Simulation summary

Ba2PdAu (P4/mmm) was studied in r²SCAN, where its Drude plasma frequency equals 3.99 eV, its root-mean-square Fermi velocity equals 5.87 ×10⁵ m/s, its electrical resistivity times electron MFP equals 19.7 ×10⁻¹⁶ Ω m², its ωp,min equals 3.70 eV, its highest plasma frequency ωp in any direction equals 4.12 eV and its ρ × λ (best axis) equals 18.0 ×10⁻¹⁶ Ω m².

Hf5MnZn4 intermetallic (P4/mmm) was studied in r²SCAN, where its 5d orbital population per Hf atom (occupied states) equals 3.5, its barycentre of the filled part of the Hf 5d band referenced to the Fermi energy equals -2.01 eV, its 3d orbital population per Mn atom (occupied states) equals 6.0, its barycentre of the filled part of the Mn 3d band referenced to the Fermi energy equals -1.37 eV, its 3d orbital population per Zn atom (occupied states) equals 9.9 and its barycentre of the filled part of the Zn 3d band referenced to the Fermi energy equals -7.39 eV.